crystal & symmetry & system & method & remark & result \\
\hline
CdNbNi₂ & P4/mmm, tetragonal & - & HSE06 & without LO-TO splitting & highest optical phonon frequency at Γ 245 cm^-1 \\
ordered Mg₀.₇₅Cd₀.₂₅Te & P4̄3m, cubic & under 1 GPa & PBEsol & without LO-TO splitting & highest optical phonon frequency at Γ 276 cm^-1 \\
NbTi4Mo & P3m1 & - & r2SCAN+rVV10 & - & V/N 16.6 Å^3/atom \\
CsKLi2ZrSe4 & P2 & -1% uniaxial strain along [100] & PBEsol & - & calculated bandgap 2.38 eV \\
ordered Ba₀.₅Sr₀.₅MgGe & P4mm, tetragonal & - & PBEsol & - & DOS near EF (about ±0.4 eV) 0.164 states/eV per atom; maximum zone-centre phonon frequency ω_max of the modelled cell 271.2 cm^-1 \\
Li₂MgGeTe₄ & I4̄, tetragonal & (001) plane strained biaxially by +2% & GLLB-SC & - & calculated min. direct gap 2.302 eV \\
CsSrH₂F & P4/mmm, tetragonal & at the lattice parameters of CsCaH₂F & LDA & - & calculated min. direct gap 2.053 eV \\
Ga₃AlNSb₃ & Pmm2, orthorhombic & - & r2SCAN+SOC & - & DOS near EF (about ±0.2 eV) 0.127 states/eV per atom \\